DFT results

At the r²SCAN level, Mg_Co at the Σ11 (113)[11̄0] symmetric tilt grain boundary in CaF2-type CoSi₂ (1 solute atom per 0.94 nm²) (remark: not checked against measurements) shows a segregation energy from its most stable form, off the lattice sites beside an empty Co site, in bulk CoSi2 (negative if bound) (most stable site) of -2.34 eV. According to r²SCAN, Zr substituting for Co at the coincidence interface of Si-terminated CoSi₂(111) with Ta-terminated WC-type TaN(0001) (1 solute per 0.86 nm², 7:12 surface unit cell match, twist angle 10.9°, TaN strain -2.2% and -2.2%) (remark: not checked against measurements; an idealized interface, with no sites tried inside the TaN) has a segregation energy from its most stable form, off the lattice sites beside an empty Co site, in bulk CoSi2 (negative if bound) (most stable site) of -2.24 eV.